Calculated properties

Calculations on LaPdPtIn (space group R3m, rhombohedral) with DFT-r2SCAN yield a quadrupole coupling size (Pd) of 147 MHz, a highest NQR line (Pd) of 44.2 MHz, a field gradient Vzz (In) of 19.3 ×10²¹ V/m², a field gradient's asymmetry (In) of 0.00, a quadrupole coupling size (In) of 361 MHz and a highest NQR line (In) of 60.2 MHz.